DFT results

With DFT-PBEsol, we obtain for monoclinic Eu4NiPtCu2Al8 (Cm, No. 8) an average distance from Pt to its 6 nearest neighbors of 2.561 Å and an average distance from Ni to its 6 nearest neighbors of 2.472 Å.